{"compound": "KLiS", "space_group": "P63/mmc", "system": "(11-20) surface, 6.2 Å film", "method": "PBEsol", "calculated band gap Eg [eV]": 2.17}
{"compound": "CaPtPdGa2", "space_group": "P4/nmm", "method": "v2-sregTM", "calculated band gap Eg [eV]": 0.00}
{"compound": "Rh6NbHf", "space_group": "P4/mmm", "method": "LDA", "calculated band gap Eg [eV]": 0.00}
{"compound": "hexagonal lanthanum oxysulfide (11-20)", "system": "d_slab = 8.0 Å", "method": "r2SCAN", "calculated band gap Eg [eV]": 2.91}